DFT results

According to r²SCAN+U+rVV10, RbHgMnBr5 [C2/c] has a nearest neighbours (Mn–Br) of 2.50 Å, a nearest neighbours (Hg–Br) of 2.63 Å and a nearest neighbours (Rb–Br) of 3.36 Å.
According to DFT-r2SCAN, Pd5PtAu2 [Pbam] has a nearest neighbours (Pd–Pt) of 2.77 Å and a nearest neighbours (Pd–Au) of 2.79 Å.
According to DFT-r2SCAN, NaLi$_{2}$YAs$_{2}$ [P$\bar{3}$m1, #164] has a nearest neighbours (Li–As) of 2.56 Å, a nearest neighbours (Na–Li) of 2.78 Å and a nearest neighbours (Y–As) of 3.01 Å.
According to DFT-r2SCAN, La$_{2}$Ir$_{3}$Si$_{5}$ [Ibam, #72] has a nearest neighbours (Ir–Si) of 2.41 Å and a nearest neighbours (La–Si) of 3.04 Å.
At the DFT-r2SCAN level, Ca2AuGa12 [P4/mmm] shows a nearest neighbours (Ga–Ga) of 2.45 Å, a nearest neighbours (Au–Ga) of 2.62 Å and a nearest neighbours (Ca–Ga) of 3.23 Å.
At the DFT-r2SCAN level, IrPtZn$_{6}$ [Pmm2, #25] shows a nearest neighbours (Zn–Zn) of 2.55 Å, a nearest neighbours (Ir–Zn) of 2.61 Å and a nearest neighbours (Pt–Zn) of 2.65 Å.
According to DFT-r2SCAN, ZrCuSn$_{2}$ [P4/nmm, #129] has a nearest neighbours (Cu–Sn) of 2.62 Å, a nearest neighbours (Sn–Sn) of 2.94 Å and a nearest neighbours (Zr–Sn) of 3.03 Å.
At the DFT-r2SCAN level, La$_{5}$Si$_{3}$O [I4/mcm, #140] shows a nearest neighbours (La–O) of 2.38 Å, a nearest neighbours (Si–Si) of 2.70 Å and a nearest neighbours (La–Si) of 3.13 Å.
At the DFT-r2SCAN level, GdGa [Cmcm, #63] shows a nearest neighbours (Ga–Ga) of 2.58 Å and a nearest neighbours (Gd–Ga) of 3.08 Å.
At the DFT-r2SCAN level, Pt$_{5}$B$_{2}$ [C2/c, #15] shows a nearest neighbours (Pt–B) of 2.10 Å.
At the DFT-r2SCAN level, V$_{2}$MoRu [P4/mmm, #123] shows a nearest neighbours (V–Mo) of 2.62 Å and a nearest neighbours (V–Ru) of 2.62 Å.
At the DFT-r2SCAN level, Ca$_{2}$Co$_{2}$Ge$_{2}$C [C2/m, #12] shows a nearest neighbours (Co–C) of 1.73 Å, a nearest neighbours (Co–Ge) of 2.36 Å and a nearest neighbours (Ca–C) of 2.64 Å.
At the DFT-r2SCAN level, LaCeSi [I4/mmm, #139] shows a nearest neighbours (Ce–Si) of 3.12 Å and a nearest neighbours (La–Si) of 3.24 Å.
At the DFT-r2SCAN level, Li$_{4}$Pd$_{3}$PtO$_{8}$ [C2/m, #12] shows a nearest neighbours (Pd–O) of 2.02 Å, a nearest neighbours (Pt–O) of 2.02 Å and a nearest neighbours (Li–O) of 2.07 Å.
At the DFT-r2SCAN level, Y$_{6}$CoIn$_{2}$ [Fm$\bar{3}$m, #225] shows a nearest neighbours (Y–Co) of 2.53 Å and a nearest neighbours (Y–In) of 3.55 Å.
According to DFT-r2SCAN, TiTaNi4 [P4/mmm] has a nearest neighbours (Ti–Ni) of 2.54 Å and a nearest neighbours (Ta–Ni) of 2.55 Å.